{"formula": "Na4CoIr3S8", "sg": "No. 166", "xc": "r²SCAN", "electron mass (in the ab plane) [m_e]": 0.69, "electron mass (along c) [m_e]": 0.98}
{"formula": "CoGeTeO6", "sg": "No. 163", "xc": "r²SCAN+U", "electron mass (in the ab plane) [m_e]": 0.33, "electron mass (along c) [m_e]": 0.43}